Calculated properties

formula & case & method & remark & result \\
\hline
melt-quenched amorphous InGaZnO4 (quench rate 3 K/ps) & O atom (neighbours Ga at 1.97 Å (which has 3 O), In at 2.20 Å (5 O), In at 2.23 Å (4 O), In at 2.37 Å (6 O); 2.64 Å from the defect) at an O vacancy (charge +1; the missing O was bonded to 1 In, 1 Ga and 2 Zn; nearest metals Ga at 1.8 Å, Zn at 1.9 Å, In at 2.5 Å, Zn at 2.8 Å and Ga at 3.6 Å) & LAK on r2SCAN geometries & a learned potential made the glass; it may ionize in a larger cell; this form is never the stable one in HSE06 & s contribution to the local spin moment in the PAW sphere 0.010 electrons; p-electron spin moment of the atom within its PAW sphere 0.046 electrons \\
amorphous In-Ga-Zn oxide (In:Ga:Zn = 1:3:2) & Zn atom (neighbours O at 1.92, 1.92, 1.96 and 2.00 Å; nearest metal Zn at 2.80 Å; 2.57 Å from the defect) at an O vacancy (charge +1; the missing O was bonded to 2 In, 1 Ga and 1 Zn; nearest metals In at 1.7 Å, Ga at 1.8 Å, Zn at 2.6 Å, In at 2.6 Å and Ga at 3.7 Å) & HSE06 on r2SCAN geometries & a learned potential made the glass; this form is never the stable one in HSE06 & s contribution to the local spin moment in the PAW sphere -0.002 electrons; p-electron spin moment of the atom within its PAW sphere -0.002 electrons; on-site d spin population (PAW sphere) 0.004 electrons \\
non-crystalline In–Ga–Zn oxide with [In]:[Ga]:[Zn] = 4:1:1 & O atom (neighbours Ga at 1.79 Å (which has 3 O), Zn at 1.90 Å (4 O), In at 2.08 Å (6 O); 3.0 Å from the defect) at an O vacancy (charge +1; the missing O was bonded to 1 In, 1 Ga and 2 Zn; nearest metals Ga at 1.8 Å, In at 2.3 Å, Zn at 2.3 Å, Zn at 2.5 Å and Zn at 3.4 Å) & LAK on r2SCAN geometries & a learned potential made the glass; it may ionize in a larger cell; this form is never the stable one in HSE06 & s contribution to the local spin moment in the PAW sphere 0.006 electrons; p-electron spin moment of the atom within its PAW sphere 0.047 electrons \\
amorphous In-Zn oxide (In:Zn = 1:3) & O atom (neighbours Zn at 1.97 Å (which has 4 O), Zn at 2.05 Å (4 O), In at 2.15 Å (4 O), In at 2.21 Å (6 O); 3.51 Å from the defect) at an O vacancy (charge +1; the missing O was bonded to 1 In and 3 Zn; nearest metals In at 1.9 Å, Zn at 2.0 Å, Zn at 2.1 Å, Zn at 2.3 Å and Zn at 3.4 Å) & HSE06 on r2SCAN geometries & a learned potential made the glass; it may ionize in a larger cell; this form is never the stable one in HSE06 & s contribution to the local spin moment in the PAW sphere 0.004 electrons; p-electron spin moment of the atom within its PAW sphere 0.034 electrons \\
amorphous In-Ga-Zn oxide (In:Ga:Zn = 2:1:1) & In atom (neighbours O at 2.10, 2.13, 2.15, 2.24 and 2.32 Å; nearest metal Ga at 3.04 Å; 2.23 Å from the defect) with the most spin in its sphere at an O vacancy (charge +1; the missing O was bonded to 2 In and 2 Zn; nearest metals Zn at 2.2 Å, In at 2.2 Å, In at 2.3 Å, Zn at 2.5 Å and Zn at 3.5 Å) & LAK on r2SCAN geometries & a learned potential made the glass; it may ionize in a larger cell; this form is never the stable one in HSE06 & s contribution to the local spin moment in the PAW sphere 0.042 electrons; p-electron spin moment of the atom within its PAW sphere 0.024 electrons; on-site d spin population (PAW sphere) 0.005 electrons \\
amorphous In-Ga-Zn oxide (In:Ga:Zn = 5:1:6) & In atom (neighbours O at 2.09, 2.14, 2.19, 2.22, 2.23 and 2.25 Å; nearest metal Zn at 3.00 Å; 5.55 Å from the defect) at an O vacancy (charge +1; the missing O was bonded to 2 In and 2 Zn; nearest metals Zn at 2.0 Å, In at 2.0 Å, In at 2.1 Å, Zn at 2.2 Å and Zn at 3.1 Å) & r²SCAN & a learned potential made the glass; it may ionize in a larger cell; this form is never the stable one in HSE06 & s contribution to the local spin moment in the PAW sphere 0.002 electrons; p-electron spin moment of the atom within its PAW sphere 0.001 electrons; on-site d spin population (PAW sphere) 0.000 electrons \\
non-crystalline In–Ga–Zn oxide with [In]:[Ga]:[Zn] = 1:3:6 & Zn atom (neighbours O at 1.85, 1.88 and 1.92 Å; nearest metal Zn at 2.89 Å; 4.51 Å from the defect) at an O vacancy (charge +1; the missing O was bonded to 2 Ga and 1 Zn; nearest metals Ga at 1.7 Å, Ga at 1.7 Å, Zn at 2.0 Å, Zn at 3.1 Å and Zn at 3.5 Å) & r²SCAN & a learned potential made the glass; this form is never the stable one in HSE06 & s contribution to the local spin moment in the PAW sphere 0.004 electrons; p-electron spin moment of the atom within its PAW sphere 0.003 electrons; on-site d spin population (PAW sphere) 0.001 electrons \\
non-crystalline Ga-Zn oxide of metal composition Ga:Zn = 1:2 & H atom (neighbours Zn at 1.61 Å (which has 3 O), Zn at 1.75 Å (4 O); nearest O at 2.53 and 2.53 Å) at an O vacancy holding one H (charge 0; as H on metal; the missing O was bonded to 1 Ga and 2 Zn; nearest metals Zn at 1.4 Å, Zn at 2.0 Å, Ga at 2.6 Å, Ga at 3.2 Å and Zn at 3.5 Å) & r²SCAN & a learned potential made the glass; this form is never the stable one in HSE06 & s contribution to the local spin moment in the PAW sphere 0.003 electrons \\
non-crystalline In-Ga oxide of metal composition In:Ga = 2:1 & In atom (neighbours O at 2.08, 2.11, 2.14, 2.29 and 2.31 Å; nearest metal In at 3.06 Å; 2.13 Å from the defect) at an O vacancy (charge +1; the missing O was bonded to 4 In; nearest metals In at 1.9 Å, In at 2.1 Å, In at 2.3 Å, In at 2.5 Å and Ga at 3.4 Å) & LAK on r2SCAN geometries & a learned potential made the glass; it may ionize in a larger cell; this form is never the stable one in HSE06 & s contribution to the local spin moment in the PAW sphere 0.032 electrons; p-electron spin moment of the atom within its PAW sphere 0.029 electrons; on-site d spin population (PAW sphere) 0.009 electrons \\
non-crystalline In-Zn oxide of metal composition In:Zn = 2:1 & In atom (neighbours O at 2.05, 2.13, 2.13, 2.13 and 2.20 Å; nearest metal In at 3.24 Å; 4.84 Å from the defect) at an O vacancy (charge +1; the missing O was bonded to 3 In and 1 Zn; nearest metals In at 1.8 Å, In at 2.2 Å, Zn at 2.2 Å, In at 2.8 Å and In at 3.6 Å) & r²SCAN & a learned potential made the glass; it may ionize in a larger cell; this form is never the stable one in HSE06 & s contribution to the local spin moment in the PAW sphere 0.003 electrons; p-electron spin moment of the atom within its PAW sphere 0.002 electrons; on-site d spin population (PAW sphere) 0.001 electrons \\
a-Ga2O3 & Ga atom (neighbours O at 1.82, 1.91 and 1.92 Å; nearest metal Ga at 2.84 Å; 2.06 Å from the defect) with the most spin in its sphere at interstitial H (charge 0; as a hydroxyl; nearest metals Ga at 2.1 Å, Ga at 2.4 Å, Ga at 2.6 Å, Ga at 2.9 Å and Ga at 3.4 Å) & r²SCAN & a learned potential made the glass; this form is never the stable one in HSE06 & s contribution to the local spin moment in the PAW sphere 0.144 electrons; p-electron spin moment of the atom within its PAW sphere 0.127 electrons; on-site d spin population (PAW sphere) 0.016 electrons \\
non-crystalline In–Ga–Zn oxide with [In]:[Ga]:[Zn] = 2:1:3 & O atom (neighbours Zn at 1.93 Å (which has 5 O), In at 2.03 Å (4 O), In at 2.08 Å (5 O); 3.21 Å from the defect) at an O vacancy (charge +1; the missing O was bonded to 1 In and 2 Zn; nearest metals Zn at 1.5 Å, In at 2.0 Å, Zn at 2.6 Å, Zn at 3.3 Å and Zn at 3.4 Å) & HSE06 on r2SCAN geometries & a learned potential made the glass; it may ionize in a larger cell; this form is never the stable one in HSE06 & s contribution to the local spin moment in the PAW sphere 0.007 electrons; p-electron spin moment of the atom within its PAW sphere 0.065 electrons \\
amorphous Ga-Zn oxide (Ga:Zn = 1:5) & Zn atom (neighbours O at 1.83, 1.90 and 2.03 Å; H at 1.68 Å; nearest metal Zn at 2.71 Å; 1.68 Å from the defect) at interstitial H (charge 0; as H on metal; nearest metals Zn at 1.7 Å, Zn at 1.8 Å, Zn at 3.0 Å, Zn at 3.1 Å and Zn at 3.3 Å) & r²SCAN & a learned potential made the glass; this form is never the stable one in HSE06 & s contribution to the local spin moment in the PAW sphere -0.014 electrons; p-electron spin moment of the atom within its PAW sphere 0.012 electrons; on-site d spin population (PAW sphere) 0.091 electrons \\
non-crystalline Ga-Zn oxide of metal composition Ga:Zn = 1:1 & Ga atom (neighbours O at 1.84, 1.85, 1.86 and 1.89 Å; nearest metal Zn at 3.18 Å; 4.83 Å from the defect) at an O vacancy (charge +1; the missing O was bonded to 1 Ga and 3 Zn; nearest metals Ga at 1.8 Å, Zn at 2.1 Å, Zn at 2.7 Å, Ga at 2.8 Å and Zn at 3.1 Å) & r²SCAN & a learned potential made the glass; this form is never the stable one in HSE06 & s contribution to the local spin moment in the PAW sphere 0.005 electrons; p-electron spin moment of the atom within its PAW sphere 0.005 electrons; on-site d spin population (PAW sphere) 0.001 electrons \\
amorphous In2O3 & In atom (neighbours O at 2.06, 2.10, 2.17, 2.20 and 2.44 Å; nearest metal In at 3.29 Å; 1.91 Å from the defect) at an O vacancy (charge +1; the missing O was bonded to 4 In; nearest metals In at 1.9 Å, In at 2.2 Å, In at 2.3 Å, In at 2.6 Å and In at 3.6 Å) & LAK on r2SCAN geometries & a learned potential made the glass; it may ionize in a larger cell; this form is never the stable one in HSE06 & s contribution to the local spin moment in the PAW sphere 0.025 electrons; p-electron spin moment of the atom within its PAW sphere 0.021 electrons; on-site d spin population (PAW sphere) 0.005 electrons \\
amorphous In-Ga oxide (In:Ga = 1:5) & Ga atom (neighbours O at 1.83, 1.84, 1.88 and 1.94 Å; nearest metal Ga at 2.80 Å; 2.63 Å from the defect) at interstitial H (charge 0; as H on metal; nearest metals Ga at 2.1 Å, Ga at 2.1 Å, Ga at 2.6 Å, Ga at 3.0 Å and Ga at 3.1 Å) & r²SCAN & a learned potential made the glass; this form is never the stable one in HSE06 & s contribution to the local spin moment in the PAW sphere -0.002 electrons; p-electron spin moment of the atom within its PAW sphere -0.003 electrons; on-site d spin population (PAW sphere) -0.001 electrons \\